{"formula": "H at an interstitial site in amorphous In-W-Zn oxide (In:W:Zn = 3:1:2 at. ratio)", "case": "number of atoms: 155, sample index: 5, Fermi level: CBM, reference: ½H₂", "xc": "HISS", "remark": "a learned potential made the glass; not checked against measurements; includes a lasting rearrangement of the glass", "formation energy at the energetically preferred site for a hydroxyl beside a pair of trapped electrons, net charge -1 [eV]": -2.08}
{"formula": "a-ZrO₂ on a-SiO₂", "case": "O atom (bonded to 1 Si at 1.64 Å and 2 Zr at 2.13 to 2.23 Å; 4.9 Å from the defect's centre; 0.1 Å into the amorphous ZrO2 from the interface) at an O vacancy (charge +1; spin moment 1 μB; 2.8 Å into the amorphous ZrO2 from the interface) in a stack", "xc": "PBEsol ΔSCF on HSE06 geometries", "remark": "atoms' shifts narrowly missed their lab check; one small model of the interface; the mean of any spin-split line; includes a wider rearrangement of the stack; atoms move off their sites", "core-level shift (CLS) of O 1s from its mean binding energy inside the pristine (defect-free) amorphous ZrO₂ [eV]": 0.96}
{"formula": "gas-phase silylation Ni(CH2CHCH2)Cp + Si2Cl6 → Ni(SiCl3)Cp + SiCl3CH2CHCH2", "xc": "PBE0-D3(BJ)//ωB97X-D3(BJ)", "remark": "not checked against measurements; a far lower saddle may exist", "activation enthalpy ΔH‡ at 298 K for the triplet pathway from isolated reactants [kJ mol⁻¹]": 84.4}
{"formula": "SiCl₄* → SiCl₃* + Cl* on the Si-terminated CoSi₂(111) surface with 0.7 iPr-DAD/nm² preadsorbed", "case": "1.49 nm² cell, iPr-dad: 1,4-diisopropyl-1,4-diazabutadiene", "xc": "r2SCAN+rVV10//rev-vdW-DF2", "remark": "the same calculation in rev-vdW-DF2 missed its lab check on clean surfaces' barriers; the clean surface's cell may differ in width; it binds differently on the clean surface", "coverage-induced shift of the transition-state energy from its clean-surface value, both relative to the gas phase [eV]": -0.05}